DFT results

5-cation-layer free-standing (111) slab of cubic P-43m HfO2, in-plane lattice relaxed, with areas as cut, bare, held to its symmetry / r2SCAN+rVV10 (remark: not checked against measurements; keeps its phase only while its symmetry is held) / E_surf (mean of both faces): 1.3 J/m2 / ΔE vs. bulk monoclinic (P21/c): 514.1 meV per cation / absolute vacuum-level difference between the two surfaces: 0.59 eV